Computed values

Within r2SCAN+rVV10, C28H20N6 [P-1, triclinic] is found to have an electron occupation of the 2p subshell per carbon atom of 2.7, a DOS-weighted average of E − E_VBM over occupied C 2p states of -4.67 eV, an electron occupation of the 1s subshell per hydrogen atom of 0.7, a DOS-weighted average of E − E_VBM over occupied H 1s states of -5.26 eV, an electron occupation of the 2p subshell per nitrogen atom of 3.5 and a DOS-weighted average of E − E_VBM over occupied N 2p states of -3.37 eV.
Ca2Mg [Cmcm] was studied in r2SCAN meta-GGA, where its density of states at the Fermi energy equals 0.88 per eV per atom.
CuCrF5 [C2/m, monoclinic] was studied in r2SCAN+U, where its me* equals 3.50 m_e.
RbCeZnSe3 [Cmcm, orthorhombic] was studied in r2SCAN+rVV10, where its electric field gradient (EFG) Vzz at rubidium nuclei equals -0.47 ×10²¹ V/m², its electric field gradient asymmetry η at the rubidium nucleus equals 0.23, its absolute value of the nuclear quadrupole coupling constant of rubidium equals 1.51 MHz, its highest Rb NQR frequency equals 0.764 MHz, its electric field gradient (EFG) Vzz at zinc nuclei equals -4.34 ×10²¹ V/m² and its electric field gradient asymmetry η at the zinc nucleus equals 0.17.
Mg3AgAu4 [P4/mmm, tetragonal] was studied in r2SCAN meta-GGA, where its Mg–Au nearest-neighbor distance equals 2.80 Å and its Ag–Au nearest-neighbor distance equals 2.86 Å.
PtAsP [P213] was studied in r2SCAN meta-GGA, where its 11 component of the elastic stiffness tensor in Voigt notation equals 380 GPa, its 12 component of the elastic stiffness tensor in Voigt notation equals 66.0 GPa and its 44 component of the elastic stiffness tensor in Voigt notation equals 93.2 GPa.
Within r2SCAN meta-GGA, TaRh2Pt3 [Fddd, orthorhombic] is found to have an absorption cross section per unit volume of a small sphere in water from 400 to 700 nm of 11 μm²/μm³ and an absorption cross section per unit volume of a small sphere in water from 700 to 1350 nm of 2.9 μm²/μm³.
Ba2SnSbO6 [Fm-3m] was studied in r2SCAN meta-GGA, where its electric field gradient (EFG) Vzz at barium nuclei equals 0.00 ×10²¹ V/m², its electric field gradient (EFG) Vzz at tin nuclei equals 0.00 ×10²¹ V/m², its electric field gradient (EFG) Vzz at antimony nuclei equals 0.00 ×10²¹ V/m², its electric field gradient (EFG) Vzz at oxygen nuclei equals 11.6 ×10²¹ V/m², its electric field gradient asymmetry η at the oxygen nucleus equals 0.00 and its absolute value of the nuclear quadrupole coupling constant of oxygen equals 7.16 MHz.
HgGeSe [Pmn2_1, orthorhombic] was studied in r2SCAN+rVV10, where its energy above the hull (EAH) equals 83 meV/atom, its crystal binding energy relative to isolated atoms equals 2.59 eV per atom, its mass density equals 7.41 g cm⁻³ and its energy of formation including the spin-orbit interaction equals -0.064 eV per atom.
Within r2SCAN meta-GGA, CaY5Ag6 [Cmmm] is found to have an average net Bader charge per Ca atom of 1.33 e, an average net Bader charge per Y atom of 1.59 e and an average net Bader charge per Ag atom of -1.55 e.
Tl2UPuBr8 [P2/m, monoclinic] was studied in r2SCAN+U, where its formation energy equals -1.56 eV per atom.
Sc4N2Se3 [C2/m, monoclinic] was studied in r2SCAN meta-GGA, where its Sc–N nearest-neighbor distance equals 1.99 Å and its Sc–Se nearest-neighbor distance equals 2.66 Å.
Ti4AlC2Se [P-6m2, hexagonal] was studied in r2SCAN meta-GGA, where its unscreened intraband plasma energy equals 2.84 eV, its smallest eigenvalue of the unscreened plasma frequency tensor equals 1.91 eV, its lowest-energy plasmon equals 20.08 eV, its solar absorptance of an opaque sample equals 48 %, its VLT (10 nm film) equals 29 % and its width of the hyperbolic frequency range equals 0.00 eV.
Within HSE06 hybrid DFT, cubic perovskite caesium magnesium fluoride is found to have a calculated Eg^dir of 9.09 eV, a calculated band gap including spin-orbit coupling of 8.90 eV and a calculated Eg^dir (with SOC) of 8.90 eV.
Within r2SCAN+rVV10, difluorophenol [P2_12_12_1, orthorhombic] is found to have an electron effective mass me* along the a direction of 3.9 m_e, an electron mass parallel to the b-axis of 4.9 m_e and an electron mass parallel to the c-axis of 6.4 m_e.
Within r2SCAN shifted to the HSE06 gap, Ca4Nb2O9 [P2_1/c, monoclinic] is found to have a threshold energy for direct absorption of 1 per micrometer of 5.05 eV, a calculated onset energy in excess of the band gap Eg of 0.10 eV, a threshold energy for direct absorption of 10 per micrometer of 5.24 eV, an absorption coefficient at 589 nm from direct transitions of 0.00 per μm and a theoretical maximum power conversion efficiency of a 0.5 μm thick solar cell from direct absorption of 0.0 %.